First-principles data

Compound; Space group; Case; Functional; Remark; Activation energy of diffusion with equilibrium vacancies, Ta-rich [eV]; Activation energy of diffusion with equilibrium vacancies, C-rich [eV]
Ta2C; P-3m1; Ta migration by the vacancy mechanism, self-diffusion, rich limits set by the pure elements or spontaneous vacancies, ignoring other compounds; PBEsol on r2SCAN geometries; "the same calculation in r2SCAN missed its lab check; diffusion in real samples may be far faster"; 8.79; 7.79